DFT results

Compound & Case & Theory & Remark & QCC C_Q for In-115 [MHz] & Quadrupolar asymmetry \\
\hline
non-crystalline InGaZnO₄ & In atom (neighbours O at 2.12, 2.13, 2.16, 2.35 and 2.48 Å; H at 1.88 Å; nearest metal Ga at 3.08 Å; 1.88 Å from the defect) at interstitial H (charge -1; as H on metal; nearest metals In at 1.9 Å, Ga at 2.0 Å, Zn at 2.6 Å, Ga at 3.1 Å and Zn at 3.4 Å) & DFT-r2SCAN & such values missed their lab check, which had only other elements; a learned potential made the glass; usually not the lowest form at this charge & -121 & 0.45 \\